Simulation summary

Sr₂Sb₃AsP₂ (P1)
functional: HSE06
remark: doubtful: the result may have an error that comes from the set-up or the analysis
Sr-site bond distance averaged over the first neighbor shell: 3.604 Å

Pt₃NiSrS₅O₃ (Cm)
functional: r2SCAN
Sr-site bond distance averaged over the first neighbor shell: 2.376 Å